Q: What does rev-vdW-DF2 give for Sn$_3$Si$_2$C$_3$ (P3m1)?
A: The density of states within about 0.2 eV of the Fermi level is 0.252 states/eV per atom.

Task: estimate the GFN1-xTB (tight binding) result for Nb$_4$SSe$_7$ (P3m1).
Answer: density of states within about 0.4 eV of the Fermi level 1.063 states/eV per atom

Task: estimate the r2SCAN result for the barium strontium chromium oxide Ba$_2$Sr$_3$Cr$_5$O$_{15}$ (P4mm).
Answer: magnetic moment 0.13 μB/atom

Q: What does PET-OMAD-S (machine-learned potential) give for Ge$_3$C (P$\bar{4}$m2)?
A: The formation energy is 0.48 eV/atom.